At the r2SCAN level, Rb3LiZn2F9 (space group P-3m1) shows a μ_Zn of 0.16 μB.
At the r²SCAN+rVV10 level, Eu(TeO3)I (space group #14) shows a μ_Eu of 6.08 μB and a μ_I of -0.14 μB.
According to r²SCAN+rVV10, K2Pd2NpSe4 (space group #12) has a μ_Pd of -0.09 μB and a μ_Np of 3.13 μB.
According to r2SCAN, Ti2CoGa (space group P4/mmm) has a μ_Ti of 0.20 μB and a μ_Co of 1.66 μB.
At the r²SCAN+rVV10 level, Y6RuSb2 (space group #189) shows a μ_Ru of 0.07 μB.
At the r2SCAN level, Ti2FeIr (space group P4/mmm) shows a μ_Ti of -0.45 μB, a μ_Fe of 2.03 μB and a μ_Ir of 0.18 μB.
According to r2SCAN, K3GdTe2O9 (space group #194) has a μ_Gd of 6.84 μB.
According to r2SCAN, VFeCoNi (space group #47) has a μ_V of -1.49 μB, a μ_Fe of 2.53 μB, a μ_Co of 1.23 μB and a μ_Ni of 0.05 μB.
At the r2SCAN level, NaSr2CmTi4O12 (space group #111) shows a μ_Cm of 6.52 μB.
According to r2SCAN, BaBiPtO6 (space group #149) has a μ_Pt of 0.31 μB and a μ_O of 0.09 μB.
At the r2SCAN level, Li2Sc2PaSe6 (space group #12) shows a μ_Pa of 0.95 μB.
At the r2SCAN level, FeNi4Ir (space group #65) shows a μ_Fe of 3.18 μB and a μ_Ir of 0.67 μB.
At the r2SCAN level, Cr2Mn3Ga (space group #123) shows a μ_Cr of -2.99 μB and a μ_Ga of -0.09 μB.
At the r2SCAN level, CrAu14Al (space group #38) shows a μ_Cr of 3.83 μB.
According to r²SCAN+U, LiTl2CrF6 (space group #225) has a μ_Cr of 2.43 μB.
At the r2SCAN level, V4Fe3Co (space group #123) shows a μ_Co of -1.41 μB.
At the r²SCAN+rVV10 level, C10H10MnN4O10 (space group #14) shows a μ_Mn of 4.26 μB.
According to r2SCAN, Sr3SnRuO7 (space group #107) has a μ_Ru of 1.16 μB.
At the r2SCAN level, Ta2Co5AlB2 (space group #127) shows a μ_Ta of 0.09 μB, a μ_Al of -0.03 μB and a μ_B of -0.03 μB.
At the r2SCAN level, VFeSb (space group F-43m) shows a μ_V of 1.55 μB and a μ_Fe of -1.81 μB.
According to r2SCAN, Zr3Pd2Zn7 (space group #166) has a μ_Pd of 0.03 μB.
According to r²SCAN+U, La3NiAl2O9 (space group #150) has a μ_Ni of 1.16 μB.
At the r2SCAN level, Sc6VO12 (space group #148) shows a μ_V of -0.06 μB.
At the r²SCAN+rVV10 level, Cs2CeScSe4 (space group #164) shows a μ_Ce of 1.00 μB.